r2SCAN+rVV10 predicts that the reaction C6H15OSi* + H* → C6H16OSi at a full inhibitor layer of butyl(dimethylamino)dimethylsilane (bound by SiMe2(nBu)(NMe2) + H* → SiC6H15* + C2H7N; 2.1 per nm²) on amorphous SiO2 with 4.1 OH per nm² (1.45 nm² cell) (remark: an unconfirmed saddle; one patch of a glass that a learned potential made; the saddle covers only part of the step; the slab has a lower form) has a q_Bader of the reacting Si atom at the transition state of 3.31 e and a q_Bader of the reacting H atom at the transition state of 0.61 e.